Task: estimate the r2SCAN+rVV10 result for rhombohedral CsNaBa2I6 (R3, No. 146).
Answer: Na–I nearest-neighbor distance 3.28 angstrom, Ba–I nearest-neighbor distance 3.38 angstrom and Cs–I nearest-neighbor distance 3.70 angstrom

Q: What does r2SCAN meta-GGA give for Nb2Fe3Ru (P63/mmc)?
A: The minimum Fe–Fe interatomic distance is 2.37 angstrom, the Fe–Ru nearest-neighbor distance is 2.51 angstrom and the Nb–Fe nearest-neighbor distance is 2.86 angstrom.

Task: estimate the r2SCAN meta-GGA result for monoclinic LiNiNpS3 (P21/m, No. 11).
Answer: Ni–S nearest-neighbor distance 2.26 angstrom, Li–S nearest-neighbor distance 2.63 angstrom and Np–S nearest-neighbor distance 2.67 angstrom

Task: estimate the r2SCAN meta-GGA result for tetragonal Sr2MgPd4Ga3 (P-4m2, No. 115).
Answer: Pd–Ga nearest-neighbor distance 2.53 angstrom, Mg–Pd nearest-neighbor distance 2.64 angstrom and Sr–Pd nearest-neighbor distance 3.33 angstrom